Calculated properties

ordered CaMg1.5Zn0.5 (R-3m, no. 166) was studied in r2SCAN meta-GGA, where its incompressibility equals 34 GPa. Ti5ZnAl4 (P4/mmm) was studied in r2SCAN meta-GGA, where its incompressibility equals 119 GPa. Within r2SCAN meta-GGA, YScRh4 (F-43m, no. 216) is found to have an incompressibility of 177 GPa. Within r2SCAN meta-GGA, Mg2AlCr3S8 (R-3m) is found to have an incompressibility of 88 GPa.